Calculated properties

We ran HSE06 on a Pt_Si⁰ center in CaPt2ZnSi [P4/nmm, no. 129] (30-atom cell, chemical potentials of the pure elements) (remark: doubtful: it includes the strain energy of another functional's geometry) and found that its formation enthalpy is 1.17 eV. We ran r2SCAN-L on Mg3ZnSi2O8 [R-3m] and found that its theoretical largest E_g near the Fermi energy is 4.148 eV and its theoretical highest occupied to lowest unoccupied eigenvalue gap is 4.148 eV. We ran HSEsol on the (100) facet of CuTa2O6 [Imm2, no. 44] (5.7 Å thick film) and found that its theoretical energy gap is 2.69 eV. Measurements on bulk CuTa2O6 (phase not stated) find a band gap of 2.4 eV (approximate). When Sc8C4Sb2AsP [Imm2] is calculated with PBEsol, the density of states within about 0.4 eV of the Fermi energy is 0.290 states/eV per atom and the energy of mixing ΔE_mix (reference states: Sc4C2SbAs and Sc4C2SbP, both in space group P-6m2) is 2.931 meV per atom. We ran r2SCAN+SOC on a Vac_Ga⁰ center in La3GaO [P4/mmm, no. 123] (simulation box of 25 atoms) and found that its density of states within about 0.4 eV of the Fermi energy is 0.856 states/eV per atom. When a Bi_Sn center in ordered CaSn0.75Ge0.25N2 [R-3m, no. 166] (1/6 substitution) is calculated with r2SCAN, the lattice parameter along the a axis is 6.586 Å, the c-axis length is 16.50 Å, the avg. dopant–NN distance (6 neighbors) is 2.353 Å and the ΔV_atom/V_atom is 2.230 %. We ran LDA on Ruddlesden–Popper Sr3V2O7 [I4/mmm] and found that its density of states within about 0.4 eV of the Fermi energy is 0.317 states/eV per atom. We ran PBEsol on Sc3Pt2Ag3 [P-62m, no. 189] and found that its stiffness matrix element C33 is 120.6 GPa, its stiffness matrix element C44 is 49.93 GPa, its VRH Poisson's ratio is 0.338, its longitudinal wave speed c_L in a polycrystal is 4.135 km/s, its aggregate shear-wave velocity V_S is 2.046 km/s and its elastic-constant Debye temperature T_D is 259.4 K. We ran r2SCAN on Pb7Ga2 [P-31m] and found that its theoretical energy gap is 0.00 eV. When the (010) facet of TiIr [Cmcm, no. 63] (12.2 Å thick film) is calculated with LDA (VWN) (remark: doubtful: it includes the strain energy of another functional's geometry), the surface energy per unit area is 2.91 J/m^2. When a Vac_Li⁰ center in FrLiHgS2 [I-4m2, no. 119] (25-atom cell, chemical potentials of the pure elements) is calculated with PBEsol, the formation enthalpy is 2.96 eV. When a Ce_Ba center in BaMoO3 [R-3m, no. 166] (1/7 substitution) is calculated with r2SCAN+SOC, the density of states within about 0.4 eV of the Fermi energy is 0.705 states/eV per atom. We ran r2SCAN+SOC on Ca2RuIrSn4 [Amm2] and found that its density of states within about 0.4 eV of the Fermi energy is 0.431 states/eV per atom. We ran r2SCAN on Mg2Pt5AsP [P4mm] (remark: doubtful: the cell and its end members may not have kept one structure) and found that its energy of mixing ΔE_mix (reference states: Mg2Pt5P2 and Mg2Pt5As2, both in space group P4/mmm) is 3.66 meV per atom. We ran r2SCAN on AgBO2 [C2/c] and found that its electron effective mass m* is 0.69 mₑ. When a Ta_Nb⁰ center in ordered Ta1.6Nb0.4C [P-1, no. 2] (30-atom cell, chemical potentials of the pure elements) is calculated with PET-MAD-S 1.6 (machine-learned potential), the formation enthalpy is -0.15 eV. When a Cu_Ag center in Ca2AgGa3Ge4 [P-4m2, no. 115] (25% Cu substitution) is calculated with PBEsol+SOC, the density of states within about 0.4 eV of the Fermi energy is 0.298 states/eV per atom. We ran r2SCAN on a F_i⁰ center in InGa5AlAs7 [R3m, no. 160] (42-atom cell, chemical potentials of the pure elements) and found that its formation enthalpy is -2.79 eV. When Pb4SSe2Te [C2/m] is calculated with r2SCAN (remark: doubtful), the electron effective mass m* is 0.16 mₑ. We ran HSE06 on the (101) facet of Hf4AlP [P4/mcc, no. 124] (4.1 Å thick film) and found that its density of states within about 0.2 eV of the Fermi energy is 0.573 states/eV per atom. We ran MS0 on Mg2Zn5CdSe8 [P1] (close pair) (remark: doubtful: it includes the strain energy of another functional's geometry) and found that its binding energy E_b of the defect pair (negative for attraction) is -0.125 eV. We ran r2SCAN on the (110) facet of Ti2CrZn [P4/mmm, no. 123] (8.7 Å thick film) and found that its surface energy per unit area is 2.29 J/m^2. We ran HSE06 on P substituting for In in chalcopyrite AgInS2 [I-42d] (1 in 8) (remark: doubtful: it includes the strain energy of another functional's geometry) and found that its substitution energy E_sub is 3.10 eV. When the (0001) facet of hexagonal LaH3O3 (7.6 Å thick film) is calculated with GW (G0W0 from PBEsol) (remark: doubtful), the theoretical direct gap E_g,dir is 6.727 eV.